DFT-r2SCAN gives post-perovskite CaSnO3 (+2% uniaxial strain along [100], other dimensions held) a static k value of 13.2. Measurements on unstrained CaSnO3 (perovskite, Pnma) find a static permittivity of 14 (ceramic, 293 K, at 1 MHz).
DFT-HSE06 predicts that cubic SrPbAlNbO6 (F-43m) has a formation energy from the elements of -2.69 eV/atom.
r2SCANh gives monoclinic LiAlS2O8 (C2/m) a calculated bandgap energy of 7.64 eV.
DFT-r2SCAN predicts that hexagonal YAgGe (P6_3mc) has a frequency of the lowest Γ-point optical mode (negative values denote imaginary frequencies) of 87.85 cm-1.
DFT-PBEsol gives orthorhombic La2CP3 (Imm2) (on the lattice of La2B3C) (remark: without LO-TO splitting) an ω_max(Γ) of 1154 cm-1.
r2SCAN+rVV10 gives Ti6W3Ni2Pd (Immm) an average volume per atom of 14.7 A^3/atom.
DFT-r2SCAN gives BaSrGa2Sn2 (P4mm) an average volume per atom of 30.9 A^3/atom.
DFT-PBEsol gives tetragonal CsRbHgGeSe4 (I-4) an average volume per atom of 32.7 A^3/atom.
MS2 predicts that orthorhombic BaZn2SiGe (Imm2) has an average volume per atom of 20.8 A^3/atom.
PET-OMat-S (machine-learned potential) gives MgTaF6 (Fm-3m) a polycrystalline shear modulus in the Voigt-Reuss-Hill approximation of 23.92 GPa, an E_Hill of 64.93 GPa, an elastic stiffness c11 of 182.1 GPa, an elastic stiffness c12 of 22.54 GPa, an elastic stiffness c44 of 7.35 GPa and a VRH Poisson's ratio of 0.357.
DFT-HSE06 gives tetragonal Ba2TaSnO6 (P4/mmm) (+0.75% uniaxial strain along [110]) an average volume per atom of 14.5 A^3/atom.
SevenNet-l3i5 (machine-learned potential) predicts that LaYCN2O2 (P3m1) (at 20 GPa) has an average volume per atom of 13.5 A^3/atom.